First-principles data

## single N atom inserted into amorphous Ru50Ta50, in one cell, at the most stable site, with nearby atoms Ta 2.03, Ta 2.07, Ta 2.15, Ta 2.22, Ta 2.22 Å away
r²SCAN results
remark: a learned potential made the glass
N vibrational frequency (frozen host, lowest of three modes): 395 cm⁻¹
partial-Hessian vibrational frequency (only the N atom displaced, middle of three modes): 440 cm⁻¹
highest of the three normal-mode frequencies of nitrogen in a rigid host: 656 cm⁻¹

## single N atom inserted into amorphous Ta36Si14N50, in one cell, at the highest saddle of the easiest endless path, with nearby atoms Ta 1.89, Ta 1.99, Ta 2.23 Å away
r²SCAN results
remark: a learned potential made the glass; no mode is imaginary here, as the unstable one also moves the host
N vibrational frequency (frozen host, lowest of three modes): 415 cm⁻¹
partial-Hessian vibrational frequency (only the N atom displaced, middle of three modes): 432 cm⁻¹
highest of the three normal-mode frequencies of nitrogen in a rigid host: 793 cm⁻¹

## N/Rh(111) penetration TS, 1.8 N atoms/nm², between its most stable site up to 2.15 Å deep and that 2.15 to 4.3 Å deep
rev-vdW-DF2 results
lower frequency of the two N modes orthogonal to the reaction coordinate in a rigid host: 758 cm⁻¹
higher frequency of the two N modes orthogonal to the reaction coordinate in a rigid host: 764 cm⁻¹

## N/W(110) penetration TS, 1.8 N atoms/nm², between its most stable site up to 2.15 Å deep and that 2.15 to 4.3 Å deep
rev-vdW-DF2 results
lower frequency of the two N modes orthogonal to the reaction coordinate in a rigid host: 628 cm⁻¹
higher frequency of the two N modes orthogonal to the reaction coordinate in a rigid host: 791 cm⁻¹